Computed values

Task: estimate the r2SCAN+rVV10 result for hydrohalite (NaCl·2H2O).
Answer: C44 9.8 GPa, C55 6.8 GPa, C66 6.6 GPa, C15 1.4 GPa, C25 3.2 GPa and C35 -0.3 GPa

Q: What does r2SCAN+rVV10 give for mercury(II) cyanamide [P2_1/c, monoclinic]?
A: The C46 is -0.5 GPa.

Task: estimate the r2SCAN+rVV10 result for Y3Ag4ScS8 [R-3m, rhombohedral].
Answer: C11 140 GPa, C12 57.5 GPa, C13 54.9 GPa, C33 88.3 GPa, C44 6.6 GPa and C14 0.4 GPa

Q: What does r²SCAN give for K2BaMo2O8 [R-3m, rhombohedral]?
A: The C11 is 56.2 GPa, the C12 is 27.2 GPa, the C13 is 27.9 GPa, the C33 is 87.9 GPa, the C44 is 15.5 GPa and the C14 is -0.9 GPa.

Task: estimate the r²SCAN result for Cu4Zn3Al2 [P-3m1, trigonal].
Answer: C11 252 GPa, C12 93.3 GPa, C13 54.4 GPa, C33 277 GPa, C44 45.6 GPa and C14 -46.8 GPa

Task: estimate the r2SCAN+rVV10 result for HfGe2F8 [C2/m, monoclinic] (remark: elastically unstable).
Answer: C11 47.9 GPa, C12 2.0 GPa, C13 14.9 GPa, C22 123 GPa, C23 13.4 GPa and C33 32.7 GPa

Q: What does r2SCAN+U give for Ni2Rh3O8 [C2/m]?
A: The C11 is 164 GPa, the C12 is 90.4 GPa, the C13 is 113 GPa, the C22 is 328 GPa, the C23 is 98.8 GPa and the C33 is 270 GPa.

Q: What does r²SCAN give for cubic zinc peroxide?
A: The C11 is 257 GPa, the C12 is 118 GPa and the C44 is 73.5 GPa.

Task: estimate the r²SCAN result for TaVW4Mo2 [P-4m2].
Answer: C11 436 GPa, C12 226 GPa, C13 176 GPa, C33 483 GPa, C44 105 GPa and C66 153 GPa

Task: estimate the r²SCAN result for BaSe2O5 [P21/c].
Answer: C44 18.3 GPa, C55 18.6 GPa, C66 17.2 GPa, C15 -1.6 GPa, C25 7.1 GPa and C35 -0.7 GPa

Q: What does r²SCAN give for SrMg2Ag2In [P-3m1, trigonal]?
A: The C11 is 85.5 GPa, the C12 is 36.2 GPa, the C13 is 27.4 GPa, the C33 is 44.1 GPa, the C44 is 20.2 GPa and the C14 is 6.7 GPa.

Q: What does r²SCAN give for TiTa2C2 [C2/c, monoclinic]?
A: The C11 is 381 GPa, the C12 is 169 GPa, the C13 is 176 GPa, the C22 is 355 GPa, the C23 is 133 GPa and the C33 is 413 GPa.